1. Au5InF8 (space group C2/m): DFT-HSE06 computed min. direct gap 2.083 eV
2. wolframite InTaO4 (space group P2/c), -2% uniaxial strain along [100]: HSE06@PBE computed min. direct gap 5.665 eV
3. Ca₃MgZn₂N₂P₂ (space group Pm): DFT-HSE06 computed min. direct gap 1.769 eV, median optical transition energy E_med 4.802 eV
4. Rb₂SiH₆ (space group Fm3̄m), -1% biaxial strain parallel to (111): rSCAN computed min. direct gap 2.816 eV
5. Sc₅InN₆ (space group P4/mmm): WC (remark: doubtful: the gap is so narrow that the bands may be crossed or inverted) computed min. direct gap 0.126 eV
6. Y2Se3 (space group P-3m1), +2.25% shear strain between [1-100] and [0001]: DFT-PBEsol computed min. direct gap 1.430 eV
7. Ba₈Te₃SeH₈ (space group C2/m): DFT-HSE06 computed min. direct gap 2.494 eV
8. ordered Ga₀.₆Al₀.₄As (space group I4̄m2), +1.5% [100] uniaxial strain: DFT-HSE06 (remark: doubtful: the k-mesh, or the interpolation on it, may be too coarse) computed min. direct gap 1.713 eV [experimental value: Ga0.6Al0.4As (alloy, F-43m): band gap 1.92 eV (film, 296 K, band-edge photoluminescence peak energy, composition by AES)]